At the CCSD(T)//ωB97X-D3(BJ) level, gaseous NbS2 (name: niobium disulfide) (remark: not checked against measurements) shows a vertical ionization energy of 7.80 eV, an IE_ad of 7.84 eV, a vertical electron affinity (VEA) of 1.84 eV, an adiabatic electron affinity E_ea of 2.09 eV and a negative-ion vertical detachment energy of 2.32 eV.
At the B2GP-PLYP-D3(BJ)//ωB97X-D3(BJ) level, gaseous MoCl2Br2 (name: dibromodichloromolybdenum) (remark: not checked against measurements) shows a vertical ionization energy of 8.37 eV, an IE_ad of 8.33 eV, a vertical electron affinity (VEA) of 1.93 eV, an adiabatic electron affinity E_ea of 2.68 eV and a negative-ion vertical detachment energy of 3.33 eV.
According to PBE0-D3(BJ)//ωB97X-D3(BJ), gaseous TiCl2(NMe2) (name: dichloro(dimethylamido)titanium) (remark: not checked against measurements) has a vertical ionization energy of 7.77 eV, an IE_ad of 7.61 eV, a vertical electron affinity (VEA) of 0.78 eV, an adiabatic electron affinity E_ea of 1.15 eV and a negative-ion vertical detachment energy of 1.53 eV.
At the B2GP-PLYP-D3(BJ)//ωB97X-D3(BJ) level, gaseous Ge(SH)2 (name: bis(sulfanyl)germanium) (remark: not checked against measurements) shows a vertical ionization energy of 9.23 eV, an IE_ad of 8.91 eV, a vertical electron affinity (VEA) of 0.53 eV, an adiabatic electron affinity E_ea of 0.87 eV and a negative-ion vertical detachment energy of 1.38 eV.
At the PBE0-D3(BJ)//ωB97X-D3(BJ) level, gaseous SbCl3(NH3) (name: amminetrichloroantimony) (remark: not checked against measurements) shows a vertical ionization energy of 9.57 eV, an IE_ad of 8.97 eV, an adiabatic EA (anion relaxes to weakly associated fragments) of 1.67 eV and a vertical electron detachment energy of the weakly bound anionic fragment complex of 3.75 eV.
According to ωB97M-V//ωB97X-D3(BJ), gaseous SbPhCl2 (name: dichloro(phenyl)antimony) (remark: not checked against measurements) has a vertical ionization energy of 9.44 eV, an IE_ad of 9.01 eV, a vertical electron affinity (VEA) of 0.33 eV, an adiabatic electron affinity E_ea of 1.72 eV and a negative-ion vertical detachment energy of 3.38 eV.
At the PBE0-D3(BJ)//ωB97X-D3(BJ) level, gaseous ZrF4(PH3) (name: tetrafluoro(phosphine)zirconium) (remark: not checked against measurements) shows a vertical ionization energy of 11.41 eV, an AIE (cation is a loosely bound fragment complex) of 9.59 eV, an adiabatic electron affinity E_ea of 0.43 eV and a negative-ion vertical detachment energy of 1.38 eV.
At the CCSD(T)//ωB97X-D3(BJ) level, gaseous SnCl2(NCMe) (name: (acetonitrile)dichlorotin) (remark: not checked against measurements) shows a vertical ionization energy of 9.63 eV, an IE_ad of 8.56 eV, a vertical electron affinity (VEA) of 0.40 eV, an adiabatic EA (anion relaxes to weakly associated fragments) of 1.51 eV and a vertical electron detachment energy of the weakly bound anionic fragment complex of 2.20 eV.